Simulation summary

When wolframite-type scandium tantalate is calculated with r2SCAN meta-GGA (remark: without LO-TO splitting), the maximum zone-center phonon frequency (no LO-TO splitting) is 831 cm^-1.